First-principles data

dititanium nitride in P42/mnm, O trapped at a vacancy of Ti, O coordinated by 5 Ti and 2 N, vacancy formation energy included, O referenced to O2 gas and removed Ti to elemental Ti; PBEsol on rescaled r²SCAN geometries (remark: not checked against measurements); solution energy (without zero-point energy) -0.60 eV; solution energy (with zero-point energy from r2SCAN) -0.57 eV
nickel monoaluminide in Pm-3m, molybdenum substituting for aluminum; RPBE on r²SCAN geometries (remark: not checked against measurements); solution energy (against bulk Mo and bulk Al) 2.19 eV
molybdenum monocarbide in P-6m2, H trapped at a vacancy of Mo, hydrogen absorbed from gaseous H2 at a site bordered by 1 C, counting the cost of creating the vacancy by moving one Mo to its elemental phase; RPBE on rescaled r²SCAN geometries (remark: not checked against measurements); solution energy (without zero-point energy) 5.37 eV; solution energy (with zero-point energy from r2SCAN) 5.49 eV
Ru atom inserted into amorphous Al3O3N, q = +1, EF = Eg/2 above the VBM, average of the lowest-energy sites of all cells; PBEsol on r²SCAN geometries (remark: not checked against measurements; a learned potential made the glass); solution energy (against bulk Ru) 3.90 eV; solution energy (against a free Ru atom) -3.87 eV
an extra In atom in amorphous SiO2 of ordinary density, built by bond switching, charge +2, Fermi level at mid-gap, mean over cells' lowest sites; HSE06 on r²SCAN geometries (remark: not checked against measurements; the glass is a bond-switching model); solution energy (against a free In atom) 1.10 eV
Li atom inserted into amorphous Al2SiO5, q = 0, average of the lowest-energy sites of the cells; DFT (r2SCAN) (remark: not checked against measurements; a learned potential made the glass; charge or spin leaves the guest in some cells); solution energy (against bulk Li) -0.50 eV; solution energy (against a free Li atom) -2.07 eV
Si28B6P4O75 model of BPSG with three B and two P for every 14 Si, one Xe atom, energetically preferred site in one glass model, centered 2.86 Å from the nearest atom of the unperturbed network, closest approach Xe–O at 3.22 Å; PBE0-D3(BJ) on r²SCAN+rVV10 geometries (remark: not checked against measurements; the glass is a bond-switching model); solution energy (from the free gas, negative if bound) -0.03 eV
WSi2 in I4/mmm, Mo on Si's site; PBEsol on r²SCAN geometries (remark: not checked against measurements; may not be converged with the cell's size); solution energy (against bulk Mo and bulk Si) 3.80 eV
amorphous SiO2 of ordinary density, built by bond switching, one triplet O2 molecule, at one cell's lowest site, centred 2.81 Å from the nearest atom of the undisturbed glass, closest contact O to O 2.87 Å; rev-vdW-DF2 on r²SCAN+rVV10 geometries (remark: not checked against measurements; the glass is a bond-switching model; the search can miss sites where the gas takes an electron or reacts; a structure isn't fully relaxed); solution energy (from the free gas, negative if bound) -0.21 eV
tantalum(IV) carbide in Fm-3m, silver substituting for tantalum; PBEsol on r²SCAN geometries (remark: not checked against measurements); solution energy (against bulk Ag and bulk Ta) 5.84 eV
ditantalum carbide in P-3m1, copper substituting for carbon; RPBE on r²SCAN geometries (remark: not checked against measurements); solution energy (against bulk Cu and diamond) 5.84 eV
an extra Ru atom in borophosphosilicate glass with three B and two P to 14 Si, charge +1, Fermi level at mid-gap, mean over cells' lowest sites; DD-PBE0 on r²SCAN geometries (remark: not checked against measurements; the glass is a bond-switching model); solution energy (against a free Ru atom) -2.69 eV
titanium(III) nitride in Fm-3m, Cl trapped at a vacancy of N, Cl adjacent to 6 Ti and 12 N, including the cost of creating the vacancy, HCl as Cl source with H2 as by-product, elemental reservoir for the removed N; DFT (r2SCAN) (remark: not checked against measurements); solution energy (without zero-point energy) 5.45 eV; solution energy (with zero-point energy) 5.47 eV
an extra Mo atom in amorphous HfAl2O5, charge +5, Fermi level at mid-gap, mean over cells' lowest sites; HSE06 on r²SCAN geometries (remark: not checked against measurements; a learned potential made the glass); solution energy (against a free Mo atom) -2.87 eV
copper dialuminide in I4/mcm, C trapped at a vacancy of Cu, relative to the defect-free crystal, C adjacent to 5 Al, CH4 as C source and H2 as by-product, pure Cu as reservoir for the removed Cu; r²SCAN+rVV10 on rescaled r²SCAN geometries (remark: not checked against measurements); solution energy (without zero-point energy) 3.14 eV; solution energy (with zero-point energy from r2SCAN) 2.57 eV
tungsten mononitride in Pm-3m, F trapped at a vacancy of W, F coordinated to 3 W, host N displaced off-site, vacancy formation energy included, F from HF releasing H2, removed W referenced to elemental W; RPBE on rescaled r²SCAN geometries (remark: not checked against measurements); solution energy (without zero-point energy) 2.71 eV; solution energy (with zero-point energy from r2SCAN) 2.67 eV
an extra Ru atom in amorphous Si4O5N2, charge +3, Fermi level at mid-gap, mean over cells' lowest sites; r²SCAN+rVV10 on r²SCAN geometries (remark: not checked against measurements; a learned potential made the glass); solution energy (against bulk Ru) 8.35 eV; solution energy (against a free Ru atom) 1.68 eV
single K interstitial in a-C:H with 36% H content, q = +1, EF = Eg/2 above the VBM, average of the lowest-energy sites of all cells; DD-PBE0 on r²SCAN geometries (remark: not checked against measurements; the glass is a bond-switching model; the glass settled further in some cells); solution energy (against a free K atom) -0.98 eV
single Ru impurity in carbon-doped silicon oxide (SiCOH) with 25% CH2 bridging, q = +1, EF = Eg/2 above the VBM, average of the lowest-energy sites of all cells; DD-PBE0 on r²SCAN geometries (remark: not checked against measurements; the glass is a bond-switching model); solution energy (against a free Ru atom) -1.23 eV
tantalum disilicide in P6222, zinc substituting for silicon; PBEsol on r²SCAN geometries (remark: not checked against measurements); solution energy (against bulk Zn and bulk Si) 0.81 eV
Mg atom inserted into amorphous Al2O3, q = +2, EF = Eg/2 above the VBM, average of the lowest-energy sites of all cells; DFT (r2SCAN) (remark: not checked against measurements; a learned potential made the glass); solution energy (against bulk Mg) -2.04 eV; solution energy (against a free Mg atom) -3.75 eV
Mo3Si in Pm-3n, interstitial O, most stable site, O next to 1 Si and 3 Mo, O taken from H2O with release of H2; DFT (r2SCAN) (remark: not checked against measurements); solution energy (without zero-point energy) 3.07 eV; solution energy (with zero-point energy) 2.88 eV
tantalum heminitride in P-31m, silicon substituting for tantalum; RPBE on r²SCAN geometries (remark: not checked against measurements); solution energy (against bulk Si and bulk Ta) 2.80 eV
titanium trialuminide in I4/mmm, palladium substituting for titanium, chemical potentials bounded by the elemental phases or spontaneous vacancy formation, competing compounds not considered; optB86b-vdW on r²SCAN geometries (remark: not checked against measurements); solution energy (Ti-rich, Pd from bulk Pd) 0.34 eV; solution energy (Al-rich, Pd from bulk Pd) -1.27 eV